Simulation summary

1. BaCa8P6 (R-3): optB88-vdW computed electronic band gap 1.44 eV
2. Sc4PAsBi2 (P2/m), shear strain of +5.4% between the [010] and [001] directions: DFT-HSE06 computed electronic band gap 0.00 eV